DFT results

r2SCAN on r2SCAN+rVV10 geometries predicts that a surface Ir atom (bonded to 9 Ir, and to Mo of the adsorbate; 0.1 Å above the adsorbate-free surface's top heavy atom) beside reacted MoOCl4 (split into Cl3MoO (on Ir) and Cl (on Ir)) on bare Ir(111) slab (areal coverage of 0.98 per square nanometer) (remark: other products may be lower) has a Bader charge of Ir (ground state) of -0.25 e and a Bader charge of Ir (with the core hole, counting its charge) of -0.39 e.